[transition-state theory on optB88-vdW//r2SCAN+rVV10] a-SiO2 (4.1 OH/nm²), reaction O-H* + MoO2Cl2 → O-MoO2Cl* + HCl at a full inhibitor layer of 1,2,4-triazole (bound by triazole + OH* → C2H2N3* + H2O; 3.4 per nm²), less one molecule per cell,, 1.45 nm² surface unit cell, gas-phase pressure of 10 Pa (remark: not checked against measurements; one patch of a glass that a learned potential made; the slab has a lower form; with estimated vibrations): Arrhenius activation energy referenced to the adsorbed state at 400 °C = 0.88 eV, log10 of the surface reaction rate constant relative to the adsorbed state, k in s⁻¹, T = 400 °C = 6.6, log10 of the reactive sticking probability at 400 °C = -2.9
[transition-state theory on optB88-vdW//r2SCAN+rVV10] a-Si3N4 with 4.3 NH2/nm² and 4.3 NH/nm², reaction N-H* + GeH4 → N-GeH3* + H2, 1.16 nm² surface unit cell, gas-phase pressure of 10 Pa (remark: r2SCAN+rVV10 missed its lab check on sticking probabilities; its edge-sharing tetrahedra may be unusually reactive; one patch of a glass that a learned potential made; the slab has a lower form): Arrhenius activation energy referenced to the adsorbed state at 250 °C = 1.83 eV, log10 of the surface reaction rate constant relative to the adsorbed state, k in s⁻¹, T = 250 °C = -6.4, decadic logarithm of the reverse reaction rate constant, k in s⁻¹, at 250 °C = -6.7, log10 of the reactive sticking probability at 250 °C = -18.2